DFT results

At the HISS level, a (001) film of HfTi2Sb (about 8 Å thick (on the ordered crystal's own axes), with Ta for the outermost Ti) shows an electron work function of 4.44 eV.

At the r²SCAN+D4 level, Cd₆Hg₁₂Zn₃Te₂₀I [Cm, No. 8] shows a theoretical E_LUMO − E_HOMO of 0.000 eV.

At the rVV10 level, an atomically thin sheet of ordered SnS₁.₆Se₀.₄ [C2/m, No. 12] (1 layer thick) shows a directionally averaged hole effective mass (harmonic mean) of 0.426 m0.

According to DFT (PBEsol), the (100) surface of Ti3TaW4 [Cmm2] (7.9 Å film) has an average DOS within approximately ±0.2 eV of the Fermi level of 1.177 states/eV per atom.

At the DFT (r2SCAN) level, neutral Oᵢ in Rb₂HgC₄N₄ [I4₁/amd, No. 141] (44-atom supercell) shows a theoretical largest spacing between adjacent energy levels near the Fermi level of 3.855 eV and a theoretical E_LUMO − E_HOMO of 1.790 eV.

At the SevenNet-l3i5 (machine-learned potential) level, CuGeNO [Pmc2₁, No. 26] shows a B_0 of 52 GPa.

At the vdW-DF3-opt1 level, Cd_Al (3-fold site) in π-Mg₃FeAl₉Si₅ (1/18 substitution) (remark: doubtful: it includes the strain energy of another functional's geometry) shows a substitution energy E_sub of 0.90 eV.

According to SevenNet-l3i5 (machine-learned potential), the (010) In₄GaAs₄Sb surface [Imm2, No. 44] (film 8.6 angstroms in thickness) has an E_surf of 0.39 J m⁻².

At the DFT (PBEsol) level, Co_Ni in LaNi₂Ga [R3̄m, No. 166] (1/16 substitution) shows an average DOS within approximately ±0.4 eV of the Fermi level of 0.712 states/eV per atom.

At the DFT (r2SCAN) level, Y₅RuIr₄ [P4/mmm, No. 123] shows an E_form of -0.77 eV atom⁻¹.

At the optB88-vdW level, P_N in Ga₄NAs₂Sb [I4̄, No. 82] (1/4 substitution) (remark: doubtful: it includes the strain energy of another functional's geometry) shows a substitution energy E_sub of -0.20 eV.

At the HISS level, the (110) TiTaMo₂ surface [P4mm, No. 99] (film 4.4 angstroms in thickness) (remark: doubtful: it includes the strain energy of another functional's geometry) shows an E_surf of 2.83 J m⁻².

According to DFT (PBEsol), the (001) NiCu surface [I4₁/amd, No. 141] (film 8.7 angstroms in thickness) has an average DOS within approximately ±0.2 eV of the Fermi level of 1.405 states/eV per atom, a spin polarisation in the vicinity of the Fermi level of -62.27 % and a maximum local spin moment of 0.451 Bohr magnetons.

At the MACE-MPA-0 (machine-learned potential) level, a neutral Ge-on-Ir antisite in Sc3Ir3BGe2 [P31m] (27-atom cell, from the pure elements) shows a formation enthalpy of 1.51 eV.

According to HISS, the (010) SrCa₅S₆ surface [C2/m, No. 12] (film 6.0 angstroms in thickness) has a theoretical lowest direct bandgap of 2.639 eV.

According to r²SCAN+D3(BJ), Hf₄ZrSe₅Te₅ [P3m1, No. 156] has a lattice parameter a of 3.856 Å and a unit-cell edge length c of 32.52 Å.

According to DFT (LDA), a neutral Np vacancy in Np3Se4 [I-43d] (28-atom cell, Np-rich) (remark: doubtful: it includes the strain energy of another functional's geometry) has a formation enthalpy of 0.15 eV.

According to r²SCAN+SOC, the (001) PtSbAs surface [P2₁/c, No. 14] (film 9.4 angstroms in thickness) has an average DOS within approximately ±0.2 eV of the Fermi level of 0.339 states/eV per atom.

According to hybrid DFT (HSE06), IrPTe [Pmn2₁, No. 31] (remark: doubtful: it includes the strain energy of another functional's geometry) has an E_form of -0.66 eV atom⁻¹.

According to hybrid DFT (HSE06), an atomically thin sheet of SbSeCl has a theoretical largest spacing between adjacent energy levels near the Fermi level of 1.894 eV and a theoretical E_LUMO − E_HOMO of 1.894 eV.

According to hybrid DFT (HSE06), Sr₂Pd₃ZnAl₂Ga₂ [I2₁2₁2₁, No. 24] has an E_form of -0.69 eV atom⁻¹.

At the DFT (r2SCAN) level, Nb_Ti (13-fold site) in Ti₉In₃O₂ [P3̄m1, No. 164] (1/18 substitution) shows a lattice parameter a of 5.816 Å, a unit-cell edge length c of 7.254 Å, a mean distance between the dopant and the closest atom of 2.210 Å and a relative change in mean atomic volume of 0.267 %.

At the PBE0 level, In substituting for Pb (site 1 of 2) in LiScPb2O6 [R3] (12.5% In) (remark: doubtful: the run may have ended in a false, metastable or unconverged electronic or spin state) shows a theoretical largest spacing between adjacent energy levels near the Fermi level of 2.034 eV and a theoretical E_LUMO − E_HOMO of 0.000 eV.

According to PET-MAD-S 1.6 (machine-learned potential), neutral V_Ag (site 3 of 3) in Pt₃Ag₅ [R3̄m, No. 166] (32-atom supercell, Pt-rich conditions) has a formation enthalpy of 0.85 eV.

At the r²SCAN+rVV10 level, neutral V_S (next to 1 Sr and 3 Y) in SrCaY₄S₈ [R3m, No. 160] (28-atom simulation cell, with respect to the elemental phases) shows a formation enthalpy of 5.28 eV.

According to hybrid DFT (HSE06), Pb_Si (site 3 of 3) in Y₂Ir₃GaSi₄ [C222, No. 21] (1/12 substitution) has a substitution energy E_sub of 1.54 eV.

According to HISS, an atomically thin sheet of MnPdO₄ [C2/m, No. 12] (2 monolayers) (remark: not the ground state) has a directionally averaged hole effective mass (harmonic mean) of 3.442 m0 and a maximum local spin moment of 2.865 Bohr magnetons.

According to r²SCAN+rVV10, neutral Ga_Bi in BiGaSnTe [R3m, No. 160] (28-atom supercell) has an average DOS within approximately ±0.4 eV of the Fermi level of 0.104 states/eV per atom.

According to DFT (r2SCAN), an atomically thin sheet of silver chromium thiophosphate [P2/c, No. 13] (1 layer thick) (remark: not the ground state) has an effective mass of electrons of 1.26 m0.

At the DFT (r2SCAN) level, a neutral Nb interstitial in Ba3MgTaNbO9 [P3m1] (30-atom cell) shows a M_tot per cell of 3 Bohr magnetons.

According to hybrid DFT (HSE06), the (110) surface of B2 VRu [Pm-3m] (4.2 Å film) (remark: doubtful: it includes the strain energy of another functional's geometry) has an E_surf of 2.43 J m⁻².

At the hybrid DFT (HSE06) level, a neutral Co-on-Sc antisite in ScCo2NiC [P4/mmm] (30-atom cell, from the pure elements) (remark: doubtful: it includes the strain energy of another functional's geometry) shows a formation enthalpy of -4.47 eV.